Simulation summary

amorphous indium gallium zinc oxide with an atomic ratio of In:Ga:Zn = 1:1:2, Zn atom (bonded to 4 O; 1.75 Å from the defect) at an O vacancy (charge +2; the missing O was bonded to 1 In, 1 Ga and 2 Zn; nearest metals Zn at 1.7 Å, In at 2.3 Å, Ga at 2.5 Å, Zn at 3.1 Å and Zn at 3.3 Å) / HSE06 on r2SCAN geometries (remark: such values missed their lab check; a learned potential made the glass; includes a lasting rearrangement of the glass; the sign means little, as η is near 1) / zinc-67 quadrupolar coupling C_Q -19.5 MHz
low-density amorphous InGaZnO4 (5.53 g/cm³), Zn atom (with a share of the trapped electrons; neighbours O at 1.94, 1.99 and 1.99 Å; nearest metal Ga at 2.55 Å; 1.75 Å from the defect) at an O vacancy (charge 0; the missing O was bonded to 1 In, 1 Ga and 2 Zn; nearest metals Ga at 1.6 Å, Zn at 1.8 Å, In at 2.2 Å, Zn at 2.6 Å and Ga at 3.5 Å) / HSE06 on r2SCAN geometries (remark: such values missed their lab check; a learned potential made the glass) / zinc-67 quadrupolar coupling C_Q 8.1 MHz / electric field gradient asymmetry parameter 0.80
amorphous In-Zn mixed oxide with a molar In-to-Zn ratio of 1:5, Zn atom (bonded to 4 O; 3.96 Å from the defect) at an O vacancy holding two H (charge +2; as one H on metal and a hydroxyl; the missing O was bonded to 1 In and 3 Zn; nearest metals Zn at 1.9 Å, Zn at 2.2 Å, In at 2.3 Å, Zn at 2.8 Å and Zn at 3.1 Å) / r²SCAN (remark: such values missed their lab check; a learned potential made the glass) / zinc-67 quadrupolar coupling C_Q 23.4 MHz / electric field gradient asymmetry parameter 0.19
amorphous indium gallium zinc oxide with an atomic ratio of In:Ga:Zn = 1:2:1, Zn atom (neighbours O at 1.91, 1.94 and 2.00 Å; H at 1.71 Å; nearest metal Ga at 2.86 Å; 1.71 Å from the defect) at an O vacancy holding two H (charge +2; as one H on metal and a hydroxyl; the missing O was bonded to 1 Ga and 3 Zn; nearest metals Zn at 1.8 Å, Zn at 1.9 Å, Zn at 2.1 Å, Ga at 2.4 Å and In at 3.4 Å) / r²SCAN (remark: such values missed their lab check; a learned potential made the glass) / zinc-67 quadrupolar coupling C_Q -17.1 MHz / electric field gradient asymmetry parameter 0.78
amorphous indium gallium zinc oxide with an atomic ratio of In:Ga:Zn = 1:4:1, Zn atom (bonded to 4 O; to 5 O without the defect; 3.82 Å from the defect) at an O vacancy holding one H (charge -1; as H on metal; the missing O was bonded to 3 Ga; nearest metals Ga at 1.8 Å, Ga at 2.2 Å, Ga at 2.4 Å, Ga at 2.8 Å and Zn at 3.2 Å) / LAK on r2SCAN geometries (remark: such values missed their lab check; a learned potential made the glass; it may ionize in a larger cell; metals trap two of the electrons, and in HSE06 such forms are almost never as stable as charge +1) / zinc-67 quadrupolar coupling C_Q -9.5 MHz
amorphous indium gallium zinc oxide with an atomic ratio of In:Ga:Zn = 3:1:1, Zn atom (bonded to 4 O at 1.92 to 2.21 Å), pristine, quenched model 2 / r²SCAN (remark: such values missed their lab check; a learned potential made the glass) / zinc-67 quadrupolar coupling C_Q 24.5 MHz / electric field gradient asymmetry parameter 0.68
amorphous indium gallium zinc oxide with an atomic ratio of In:Ga:Zn = 3:1:2, Zn atom (bonded to 4 O; 2.30 Å from the defect) at interstitial H (charge -1; as a hydroxyl; nearest metals Zn at 2.3 Å, Zn at 2.5 Å, In at 2.8 Å, In at 2.8 Å and Zn at 2.9 Å) / LAK on r2SCAN geometries (remark: such values missed their lab check; a learned potential made the glass; it may ionize in a larger cell; metals trap two of the electrons, and in HSE06 such forms are almost never as stable as charge +1) / zinc-67 quadrupolar coupling C_Q 18.4 MHz
amorphous indium gallium zinc oxide with an atomic ratio of In:Ga:Zn = 4:2:3, Zn atom (bonded to 4 O; 2.32 Å from the defect) at interstitial H (charge -1; as a hydroxyl; nearest metals Zn at 2.3 Å, Ga at 2.5 Å, Zn at 2.6 Å, In at 2.8 Å and Zn at 2.9 Å) / LAK on r2SCAN geometries (remark: such values missed their lab check; a learned potential made the glass; it may ionize in a larger cell; metals trap two of the electrons, and in HSE06 such forms are almost never as stable as charge +1; includes a lasting rearrangement of the glass; the sign means little, as η is near 1) / zinc-67 quadrupolar coupling C_Q 22.4 MHz
amorphous In-Zn mixed oxide with a molar In-to-Zn ratio of 5:1, Zn atom (bonded to 4 O; 2.86 Å from the defect) at an O vacancy holding two H (charge 0; as two H on metals; the missing O was bonded to 4 In and 1 Zn; nearest metals Zn at 1.7 Å, In at 2.4 Å, In at 2.6 Å, In at 2.7 Å and In at 2.7 Å) / LAK on r2SCAN geometries (remark: such values missed their lab check; a learned potential made the glass) / zinc-67 quadrupolar coupling C_Q -21.4 MHz
amorphous In-Ga-Zn oxide (In:Ga:Zn = 3:2:1), Zn atom (bonded to 4 O at 1.94 to 2.03 Å), defect-free, quenched sample 1 / r2SCAN with semicore states (remark: such values missed their lab check; a learned potential made the glass) / zinc-67 quadrupolar coupling C_Q 18.8 MHz
amorphous indium gallium zinc oxide with an atomic ratio of In:Ga:Zn = 2:1:1, Zn atom (bonded to 4 O and 1 H; to 5 O without the defect; 2.08 Å from the defect) at an O vacancy holding two H (charge +2; as one H on metal and a hydroxyl; the missing O was bonded to 2 Ga and 1 Zn; nearest metals Ga at 1.8 Å, Ga at 1.9 Å, Zn at 2.1 Å, Ga at 2.5 Å and Ga at 3.7 Å) / LAK on r2SCAN geometries (remark: such values missed their lab check; a learned potential made the glass) / zinc-67 quadrupolar coupling C_Q -40.0 MHz
amorphous In-Zn mixed oxide with a molar In-to-Zn ratio of 1:1, Zn atom (bonded to 4 O and 1 H; to 4 O without the defect; 1.74 Å from the defect) at an O vacancy holding one H (charge -1; as H on metal; the missing O was bonded to 1 In and 3 Zn; nearest metals Zn at 1.8 Å, Zn at 2.1 Å, In at 2.2 Å, Zn at 2.4 Å and Zn at 3.3 Å) / r²SCAN (remark: such values missed their lab check; a learned potential made the glass; it may ionize in a larger cell; metals trap two of the electrons, and in HSE06 such forms are almost never as stable as charge +1) / zinc-67 quadrupolar coupling C_Q 15.0 MHz / electric field gradient asymmetry parameter 0.38